{"compound": "CuAu-type PtNi", "system": "Au in dilute solid solution", "method": "r2SCAN", "remark": "it replaces Pt; with a chemical potential of -0.22 eV for the replaced atom", "solution energy relative to the elemental solute [eV]": 0.36}